DFT results

Compound, Space group, Case, Method, Result, measured
ferroelectric LiTaO3, R3c, Ge on Ta's site, "r2SCAN, against HSE06's band edges", "defect donor level below the conduction band edge 4.25 eV; EA − EV 1.13 eV; deepest defect transition level, from the nearer of the VBM and CBM 1.13 eV", -
(100) Mg3In2Ge3 surface, "Pnma, #62", -, DFT (r2SCAN), surface energy per unit area 0.6 J m⁻², -
YSc15In32O72, P3, -, hybrid DFT (HSE06), computed band gap in the presence of spin-orbit coupling 3.98 eV, -
LaMg5Ga2, Amm2, -, r2SCAN+rVV10, density 3.64 g cm⁻³; energy above the convex hull of competing phases 131 meV atom⁻¹; cohesion energy 2.62 eV per atom; total DOS at the Fermi energy 0.39 per eV per atom, -
CuFeO3, R-3, -, r2SCAN+U+rVV10, formation energy per atom -1.2 eV per atom, -
(102) chalcopyrite AgInSe2 surface, -, -, DFT (r2SCAN), surface energy per unit area 0.4 J m⁻², -
Ag2GeO3, "P212121, #19", copper at an interstitial site, "the study of a defect (r2SCAN, against HSE06's band edges)", ΔHf of the defect at EF = E_VBM + Eg/2 in its most favorable growth limit 1.57 eV; interstitial E_f at EF = Eg/2 (elemental chemical potential) 0.35 eV, -
MgZn15Si8O32, "C2, #5", -, r2SCANh, cell volume per atom 11 Å³ per atom, -
L10 MnGa, P4/mmm, -, DFT (r2SCAN), compression modulus 101 GPa, -
(10-17) InGeTe2 surface, "R-3m, #166", -, DFT (r2SCAN), WF 4.4 eV, -
ZnBeTe2, "Pna21, #33", -, hybrid DFT (HSE06), computed minimum direct band gap 2.76 eV, -
ThSnPo, P4/nmm, -, DFT (r2SCAN), shear modulus 39 GPa; modulus of elasticity in tension 98 GPa, -
(102) LaInO surface, "P4/nmm, #129", -, DFT (r2SCAN), surface energy per unit area 0.6 J m⁻², -
Rb2ZnGeTe4, "I-42m, #121", -, DFT (r2SCAN), ε_elec from r2SCAN 6.23, -
BaHfSi3O9, "P-6c2, #188", -, r2SCAN0, formation energy per atom -3.4 eV per atom, -
B20 CoSi, P213, -, "derived from r2SCAN, and from the RPA on the lowest face (on RPBE's orbitals, with r2SCAN's relaxation)", Gb/γs with b the interatomic spacing and γs from the RPA 13.5, -
V5Si3, "I4/mcm, #140", -, DFT (r2SCAN), net spin moment 0.0 Bohr magnetons per atom, -
Cu2BeGeSe4, I-42m, -, r2SCAN+rVV10, {001} Wulff area fraction 7.2 %, -
CsK4CuAs2, "P63/mmc, #194", temperature: 1200, "PET-MAD, by heating in classical dynamics", "first structural phase transition temperature (change in average-structure symmetry, MD with a universal MLIP) 1088 K", -
Sr2CuGeSi2, Fmmm, (011) surface, DFT-PBEsol, WF 2.5 eV, -
Si2Se, "Cmcm, #63", -, r2SCAN+rVV10, density 3.27 g cm⁻³; energy above the convex hull of competing phases 53 meV atom⁻¹; cohesion energy 4.31 eV per atom; total DOS at the Fermi energy 0.01 per eV per atom, -
Ca7Ta12SiO38, R3, -, DFT (r2SCAN), net spin moment 0.0 Bohr magnetons per atom, -
(20-21) CaCu5-type LaNi5 surface, -, -, DFT (r2SCAN), WF 3.7 eV, "LaNi5 (phase not stated): work function = 3.47 eV (1200 to 1450 K, thermionic, at maximum emission current, thermionic emission)"
Hf8N7, "Fm-3m, #225", NSP calculation, DFT (r2SCAN), computed band gap 0.0 eV, -